{"compound": "reactant complex of the gas-phase ligand exchange Sn(N(CH3)2)4 + Zn(C2H5)2 → Sn(N(CH3)2)3(C2H5) + Zn(N(CH3)2)(C2H5)", "system": "spin singlet", "method": "r2SCAN-D4//ωB97X-D3(BJ)", "remark": "not checked against measurements", "relative enthalpy ΔH at 298 K (isolated reactants taken as zero) [kJ/mol]": -51.7}
{"compound": "the reactant complex of the gas-phase insertion CuI + SiCl2 → Cu(SiCl2I)", "system": "singlet", "method": "ωB97M-V//ωB97X-D3(BJ)", "remark": "not checked against measurements", "relative enthalpy ΔH at 298 K (isolated reactants taken as zero) [kJ/mol]": -126.2}
{"compound": "reactant-side complex (gas-phase protolysis, WO2(NH2)Cl + NH3 → WO2(NH2)2 + HCl)", "system": "spin singlet", "method": "PW6B95-D3(BJ)//ωB97X-D3(BJ)", "remark": "not checked against measurements", "relative enthalpy ΔH at 298 K (isolated reactants taken as zero) [kJ/mol]": -63.1}
{"compound": "the product complex of the gas-phase silylation Ru(CH2CHCH2)2(cod) + SiH4 → Ru(CH2CHCH2)(SiH3)(cod) + CH3CHCH2", "system": "singlet; cod: 1,5-cyclooctadiene", "method": "ωB97M-V//ωB97X-D3(BJ)", "remark": "not checked against measurements", "relative enthalpy ΔH at 298 K (isolated reactants taken as zero) [kJ/mol]": -34.8}